ZrC, (001) film, about 9 Å thick, with Nb for the outermost Zr; RPBE; WF: 3.62 eV
CuO (space group P42/mmc), (101) surface, 7.7 Å film; DFT-LDA; WF: 5.87 eV [experimental value: CuO (tenorite, C2/c): work function = 5.3 eV]
manganese aluminum antimonide (Mn2AlSb), (100) thin film, ~10 Å thick, indexed on the ordered crystal's axes, outermost Sb replaced by Bi; DFT (PBE); WF: 4.03 eV
hafnium vanadium telluride (HfVTe4) (space group P2/m), freestanding sheet, 2-layer-thick film; vdW-DF-cx; WF: 4.90 eV